Q: What does LAK on r2SCAN geometries give for an O atom (bonded to 1 In, 1 Ga and 2 Zn; 1.93 Å from the defect) at an O vacancy (charge +2; the missing O was bonded to 1 Ga and 3 Zn; nearest metals Zn at 1.8 Å, Ga at 2.0 Å, Zn at 2.8 Å, Zn at 2.8 Å and In at 3.5 Å) in underdense amorphous InGaZnO4 of density 5.24 g/cm³ (remark: such values missed their lab check; a learned potential made the glass; includes a lasting rearrangement of the glass)?
A: The quadrupole coupling C_Q of ¹⁷O is 3.96 MHz.